Calculations on an N atom (in Cl4H5HfN3Ta; bonded to 2 H and Hf; accepting an H bond from N) of the adsorbed product of the step Hf-N-H* + TaCl5 → Hf-N-TaCl4* + HCl (earlier: HfCl4 binds at N-H and loses Cl as HCl, then NH3 replaces the grafted group's Cl with NH2, releasing HCl (three times)) on β-Si3N4(0001) with 6.0 NH2 and 6.0 NH per nm² (coverage 0.67 per nm²) with PBEsol ΔSCF on r2SCAN+rVV10 geometries (remark: its lab check passed, but had no case like this; the product may have lower forms) yield a core-level N 1s binding energy (from the vacuum level of the adsorbate-free surface, calibrated to one measured line) of 401.05 eV and a core-level N 1s binding-energy shift (relative to the substrate's own line) of 0.50 eV.